amorphous InGaZnO4 with a low mass density of 5.24 g cm⁻³, In atom (bonded to 5 O; 3.71 Å from the defect) at an O vacancy holding one H (charge +1; as H on metal; the missing O was bonded to 1 Ga and 2 Zn; nearest metals Ga at 1.9 Å, Zn at 2.1 Å, Zn at 2.2 Å, Zn at 3.0 Å and Ga at 3.0 Å) | LAK on r2SCAN geometries (remark: such values missed their lab check, which had only other elements; a learned potential made the glass; includes a lasting rearrangement of the glass) | ¹¹⁵In nuclear quadrupole coupling constant (C_Q) 137 MHz